First-principles data

When migration of nickel in the plane of the coincidence interface between Rh(111) and the Ti-terminated (111) face of TiN (matched at 16:13 surface cells, rotated by 13.9°, TiN strained by -0.4% and -0.4%) is calculated with r2SCAN (remark: this method missed its lab check; an idealized interface; metastable, as the host can rebuild around the defect), the excess energy of the Ni_Rh–V_Rh defect complex over the most favorable Ni state there is 1.44 eV.